Simulation summary

PBE gives infinite-layer CaCoO2 (space group #123) (+1% [100] uniaxial strain) a volume of 11.8 Å³ per atom.
PET-MAD-S 1.6+D3(BJ) (machine-learned potential) gives Cd4 Mg2 S5 Te1 (space group #156) a bulk modulus of 56 GPa.
MS2 gives F1 Sb1 W1 (space group #187) (under 1 GPa pressure) a density of states within about 0.2 eV of the Fermi level of 1.008 states/eV per atom.
r2SCAN+rVV10 predicts that Co3 Cr3 Ir2 (space group #187) has a volume of 11.4 Å³ per atom.
HSEsol gives Hf1 O6 Pb1 Ru2 (space group #123) a calculated band gap of 0.00 eV.
PBE gives W5Mo2 (space group Fmmm) a lattice constant a of 3.177 Å, a lattice constant b of 4.491 Å, a lattice constant c of 31.49 Å, a density of 16.43 g/cm³, a mean distance to the nearest neighbour of 2.747 Å and a shortest distance from W to its first shell of neighbours of 2.748 Å.
PBEsol predicts that cubic BaSnO3 (+0.5% [001] uniaxial strain) has an energy relative to the unstrained cell of 0.214 meV/atom and a uniaxial stress, positive in tension of 1.195 GPa.
GLLB-SC gives rutile GeO2 (space group P42/mnm) a hole mass (harmonic mean over directions) of 1.612 m_e.
PBE predicts that Cu1 In2 Ni3 (space group #187) (under 12 GPa pressure) has a volume of 13.5 Å³ per atom.
rVV10 gives Pt1 Se8 Sn3 (space group #164) a volume of 25.5 Å³ per atom.
PBE predicts that Ti2NbCP2 (space group P3m1) (remark: doubtful: it includes the strain energy of another functional's geometry) has an energy of formation of -0.89 eV per atom.
SevenNet-0 (machine-learned potential) predicts that Nb1 O8 V3 (space group #47) (+1.5% shear, axes [100] and [010]) has an energy relative to the unstrained cell of 0.102 meV/atom and a shear stress of 0.247 GPa.